Simulation summary

Task: estimate the DFT-r2SCAN result for Ti substituting for Mo at the coincidence interface of tetragonal MoSi2(110) with Ta-terminated WC-type TaN(0001) (one solute atom per 0.71 nm², matched at 4:9 surface cells, rotated by 0.1°, TaN strained by 2.8% and 2.5%) (remark: not checked against measurements; an idealized interface, with no sites tried inside the TaN; the host has moments that may be an artifact; the conductor would break within itself first).
Answer: segregation energy at the TaN fracture surface relative to substitutional solute in bulk MoSi2 (negative if favourable) 0.74 eV

Q: What does DFT-r2SCAN give for Al_Mo at the coincidence interface of tetragonal MoSi2(110) with elemental Ti(0001) (one solute atom per 0.71 nm², matched at 4:9 surface cells, rotated by 0.1°, Ti strained by 2.8% and 2.5%) (remark: not checked against measurements; an idealized interface, with no sites tried inside the Ti; the conductor would break within itself first)?
A: The free surface segregation energy, substitutional bulk MoSi2 reference, solute at the Ti fracture surface, negative for binding is -2.03 eV.

Task: estimate the DFT-r2SCAN result for Co replacing Mo at the coincidence interface between tetragonal MoSi2 (110) and β-phase Si3N4 (0001) (one solute atom per 0.53 nm², matched at 3:1 surface cells, rotated by 29.9°, Si3N4 strained by 3.1% and 2.8%) (remark: not checked against measurements; an idealized interface, with no sites tried inside the Si3N4; the fracture surfaces are metastable).
Answer: substitutional-solute segregation energy to the MoSi2 fracture surface from bulk MoSi2 (negative for favorable segregation) -2.39 eV

Q: What does DFT-r2SCAN give for As substituting for Si at the coincidence interface of tetragonal MoSi2(110) with N-terminated TiN(111) (one solute atom per 0.71 nm², matched at 4:9 surface cells, rotated by 0.1°, TiN strained by 0.9% and 0.6%) (remark: not checked against measurements; an idealized interface, with no sites tried inside the TiN; the fracture surfaces are metastable)?
A: The substitutional-solute segregation energy to the MoSi2 fracture surface from bulk MoSi2 (negative for favorable segregation) is -2.09 eV.